Computed values

LDA run on In3GaTe2Se2 (No. 5), (010)-plane biaxial strain: +2.25%, cell clamped out of plane finished: calculated bandgap energy = 0.00 eV
HSE06@PBE run on As4P3Br3, ultrathin sheet, uniaxial ε = +2.4% along the shortest lattice translation finished: calculated bandgap energy = 1.34 eV